A neutral Se vacancy in NiTeSe (P3m1) (27-atom cell) was studied in r2SCAN+D3(BJ), where its mean radial displacement of the defect's first coordination shell (positive outward) equals 0.180 Å and its largest atomic shift in the host crystal equals 0.237 Å.
Pd2Pt (I4/mmm, no. 139) was studied in GGA-PBE (remark: doubtful), where its density of states N(E) averaged over approximately E_F ± 0.4 eV equals 1.586 states/eV per atom.